Computed values

## BaGdAgSe₃ (barium gadolinium silver selenide) (Cmcm)
r2SCAN+rVV10 results
avg. spin mag. moment per Gd (own + induced): 7 Bohr magnetons

## Ni₂PaRuO₈ (nickel protactinium ruthenium oxide) (Cmmm)
DFT (r2SCAN) results
avg. spin mag. moment per Ni (own + induced): 1.84 Bohr magnetons
avg. spin mag. moment per Ru (own + induced): 0.70 Bohr magnetons